Computed values

HSE06 predicts that MgBaTe₂ in Cmcm has a calculated band gap Eg of 2.11 eV. HSE06 gives GaFe₅ in Cmmm (+0.8% (001) biaxial strain) a calculated band gap Eg of 0.00 eV. PBEsol predicts that Ga₃InSb₃As in Pmm2 (ε_[100] = +0.75%, uniaxial) has a calculated band gap Eg of 0.00 eV. r2SCAN+D3(BJ) predicts that Ga₃InTe₂S₂ in P3m1 (at 3 GPa) has a calculated band gap Eg of 0.33 eV.